Simulation summary

[PBEsol on HSE06 geometries] monoclinic zirconia, nearest-neighbor Cl(O)–Sc(Zr) pair, charge +1, spin 1/2, on the O site with 3 Zr at a mean 2.09 Å, about C1 symmetry, nucleus: Zr with 6 O at 2.03 to 2.28 Å and 1 Cl at 2.54 Å, 4.92 Å from the atom with the most spin (remark: this charge is never the stable one; the isotropic part is numerically unsure by about 3 MHz; the isotropic part lacks core polarization): isotropic ⁹¹Zr hyperfine coupling a = -6.48 MHz
[hybrid DFT (HSE06)] ordered Hf0.5Zr0.5O2 (space group No. 7), nearest-neighbor F(O)–W(Hf) pair, polar orthorhombic phase, Hf and Zr in alternate (001) planes, charge 0, spin 3/2, on the O site with 2 Hf and 1 Zr at a mean 2.11 Å, about C1 symmetry, nucleus: Zr with 7 O at 2.04 to 2.29 Å, 3.42 Å from the atom with the most spin (remark: hardly checked against measurements for such a metal; the isotropic part is numerically unsure by about 3 MHz; the isotropic part lacks core polarization): isotropic ⁹¹Zr hyperfine coupling a = -4.97 MHz